DFT results

chalcopyrite AgAlTe₂ | r2SCAN+rVV10 | lowest zone-centre optical mode frequency 29 cm⁻¹ | frequency of the highest optical mode at the Γ point (LO–TO splitting included) 332 cm⁻¹ | mean polar phonon frequency 173 cm⁻¹
BaTi₄O₉ (space group Pmmn, No. 59) | r2SCANh | net spin moment 0.0 Bohr magnetons per atom
zircon-type ScAsO4 (space group I41/amd) | DFT (r2SCAN) (remark: without LO-TO splitting) | highest-frequency Γ mode without LO–TO splitting 912 cm⁻¹
In₂BiP (space group I4̄2d, No. 122) | r2SCAN+rVV10 | cutoff MFP giving half of the total lattice thermal conductivity at 300 K by the BTE with the r2SCAN meta-GGA 130.9 nm | Γ_4ph/Γ_total of heat-carrying phonons at 300 K (r2SCAN, BTE) 23.2 %
HgZn2Te3 (space group Cc), (101) surface | DFT (r2SCAN) | specific surface energy 0.2 J m-2
Ag₂SnTe₂Se (space group Cmc2₁, No. 36) | Boltzmann equation in r2SCAN+rVV10 | average phonon linewidth-to-frequency ratio at 300 K from the Boltzmann transport equation with r2SCAN 8.00 %
tetragonal LiBO₂ | DFT (r2SCAN) | E_f -2.6 eV atom⁻¹; vs expt.: LiBO2 (P21/c): formation enthalpy -1032.2 kJ/mol, or -2.6745 eV/atom (298.15 K)
TlLaS₂ (space group R3̄m, No. 166) | AMSET (on r2SCAN's bands) | μ_e in the photodiode 4.2 cm²/(V s) | hole drift mobility in the photodiode 29.2 cm²/(V s)
CdZn3Te4 (space group P-43m) | a calculation of effective masses (r2SCAN on HSE06's structure, without spin-orbit coupling) | electron effective mass for density of states calculations 0.11 mₑ | hole density-of-states effective mass 1.73 mₑ | average effective mass of holes 0.57 mₑ | smallest vertical gap to the next band up among states near the conduction band edge 0.99 eV | electron effective mass in the lightest direction 0.12 mₑ | largest principal value of the conduction-band effective mass tensor 0.12 mₑ
YIr₂B₂ (space group Fddd, No. 70) | DFT (r2SCAN) | density 11.28 g cm⁻³ | energy above the convex hull of competing phases -20 meV per atom | E_coh 6.99 eV atom⁻¹ | total density of states (TDOS) at E_F 0.42 per eV per atom
Zn₂Ge₃O₈ (space group P4₃32, No. 212) | evGW0 | calculated E_g 5.6 eV
Cu₆MnTaS₈ (space group F4̄3m, No. 216) | DFT (r2SCAN) | E_f -0.6 eV atom⁻¹